First-principles data

La2Pd4Sn3 [Cmce, orthorhombic] was studied in r²SCAN, where its interband ε2 (0.5 eV) equals 66, its interband ε2 (0.75 eV) equals 48, its interband ε2 (1 eV) equals 39, its interband ε2 (1.25 eV) equals 30, its interband ε2 (1.5 eV) equals 23 and its interband ε2 (2 eV) equals 15.
Ir2Ni3 [R-3m, rhombohedral] was studied in r²SCAN, where its interband ε2 (0.5 eV) equals 103, its interband ε2 (0.75 eV) equals 72, its interband ε2 (1 eV) equals 49, its interband ε2 (1.25 eV) equals 45, its interband ε2 (1.5 eV) equals 40 and its interband ε2 (2 eV) equals 28.